CsInCl2 (R-3m) was studied in DFT-LDA, where its electron effective mass equals 0.47 m0.
Sr3V2O8 (R-3m) was studied in r2SCAN meta-GGA (remark: without LO-TO splitting), where its highest-frequency Γ mode without LO–TO splitting equals 900 cm^-1.
Ru3ZnSiGe (I4/mmm) was studied in PET-OMat-S (machine-learned potential), where its formation energy from the elements equals -0.3 eV/atom.
Within HSE06+D3(BJ), YHBrI (R3m) is found to have a calculated minimum direct energy gap of 4.228 eV, a hole effective mass (harmonic mean over directions) of 0.870 m0, a G_Hill of 20.94 GPa, a polycrystalline Young's modulus (Hill) of 51.76 GPa, an elastic constant C11 of 101.9 GPa and an elastic constant C12 of 22.16 GPa.